When SiO2 in No. 141 is calculated with MACE-MPA-0 (machine-learned potential), the energy relative to the Pa-3 structure is -309.4 meV/atom. We ran HSE06+D3 on CO2 in No. 136 (P42/mnm before relaxation) and found that its energy relative to the Pa-3 structure is 6.77 meV/atom.